First-principles data

Compound	Case	Theory	Remark	Quadrupole coupling C_Q of ¹⁷O [MHz]
low-density non-crystalline InGaZnO4 (mass density 5.24 g/cm³)	O atom (bonded to 2 In, 1 Ga and 1 Zn; 2.65 Å from the defect) at interstitial H (charge -1; as H on metal; nearest metals Ga at 1.6 Å, Ga at 2.5 Å, In at 2.7 Å, Ga at 3.2 Å and Ga at 3.8 Å)	LAK on r2SCAN geometries	such values missed their lab check; a learned potential made the glass; usually not the lowest form at this charge	2.39